| compound | symmetry | system | method | remark | result |
|---|---|---|---|---|---|
| CuO3Y | R-3c | - | LDA | - | density of states within about 0.2 eV of the Fermi level 0.245 states/eV per atom |
| CInTi2 | R3m | - | N12 | - | density of states within about 0.2 eV of the Fermi level 0.364 states/eV per atom; mean Fermi velocity 3.905 10⁵ m/s |
| Nb8Au | I4/mmm | - | HSE12s | - | density of states within about 0.2 eV of the Fermi level 0.754 states/eV per atom |
| CoPdTi6 | Pm-3 | - | HSE06 | - | density of states within about 0.2 eV of the Fermi level 0.929 states/eV per atom |
| B2BaO6Sc | R-3 | uniaxial [1-100] strain of -1% | LDA | - | density of states within about 0.2 eV of the Fermi level 0.492 states/eV per atom |
| BaIrF6 | R-3m | +3% uniaxial strain along [11-20], other dimensions held | PBEsol | - | density of states within about 0.2 eV of the Fermi level 0.936 states/eV per atom; spin polarisation near the Fermi level -97.94 %; largest spin moment on one atom 0.689 μB; energy relative to the unstrained cell 2.272 meV/atom; uniaxial stress, positive in tension 1.996 GPa |
| CoCr4Rh | F-43m | - | HSE06 | - | density of states within about 0.2 eV of the Fermi level 0.389 states/eV per atom |
| Pt2Se6Ti | C2/m | - | LDA (VWN) | - | density of states within about 0.2 eV of the Fermi level 0.240 states/eV per atom |
| Au6InSb | Pmm2 | uniaxial [100] strain of -3% | LDA | doubtful: the k-mesh, or the interpolation on it, may be too coarse | density of states within about 0.2 eV of the Fermi level 0.327 states/eV per atom |
| HfPdSi4Zr2 | Pm | - | revTPSS | - | density of states within about 0.2 eV of the Fermi level 0.503 states/eV per atom |
| CuIn6Ni2Pd | Pm | - | r2SCAN | - | density of states within about 0.2 eV of the Fermi level 0.244 states/eV per atom |
| Hf2TiO | Cc | on the lattice of Hf2ZrO | optB86b-vdW | - | density of states within about 0.2 eV of the Fermi level 0.458 states/eV per atom |
| Ca2ZnSn2 | C2/m | - | HSE06 | - | density of states within about 0.2 eV of the Fermi level 0.178 states/eV per atom |
| AuIn2Ni2Pd | Cmmm | - | OFR2 | - | density of states within about 0.2 eV of the Fermi level 0.621 states/eV per atom |
| Ga2S2Te | R-3m | - | HSE06+D3(BJ) | - | density of states within about 0.2 eV of the Fermi level 0.175 states/eV per atom |
| Ca3Cu4In2 | C2/m | - | PBEsol | - | density of states within about 0.2 eV of the Fermi level 0.584 states/eV per atom |